{"compound": "Si8Ti3VZr4", "space_group": "Pm", "method": "DFT (PBE)", "mean distance from the V site to its 7 nearest neighbours [Å]": 2.648}
{"compound": "HfO4V", "space_group": "P21", "method": "DFT (PBEsol)", "mean distance from the V site to its 7 nearest neighbours [Å]": 2.017}